Calculated properties

Task: estimate the PBEsol on rescaled r2SCAN geometries result for Ar trapped at a vacancy of Mo in Mo3Al (Pm-3n) (Ar next to 6 Mo and 4 Al) (remark: not checked against measurements).
Answer: binding energy of interstitial Ar to the vacancy (positive if they attract, without zero-point energy) 6.54 eV and binding energy of interstitial Ar to the vacancy (positive if they attract, with zero-point energy from r2SCAN) 6.56 eV